DFT results

monoclinic ordered Rb₀.₅K₀.₅Re₂As₂ (C2/m, #12), (010) in-plane biaxial strain of +1.5%, no out-of-plane cell relaxation by DFT-LDA => average DOS within approximately ±0.2 eV of the Fermi level 0.523 states/eV per atom
orthorhombic NiPtTi (Imm2, #44) by PET-OMat-S (machine-learned potential) => lowest q = 0 optical phonon frequency ν_opt (minus sign if imaginary) 135.6 cm-1
LaScHf2O7 (Immm), C2 order with 67% unlike pairs by DFT (PBEsol) (remark: doubtful: the cells may differ in a second way, such as a distortion that only some of them made, so their differences needn't come from the stated change) => calculated Eg 3.38 eV
monoclinic Pb₂Se₂VO₈Cl (P2₁, #4), [010]–[100] shear strain: +2.25% by DFT (PBEsol) (remark: doubtful) => effective mass of electrons 2.07 mₑ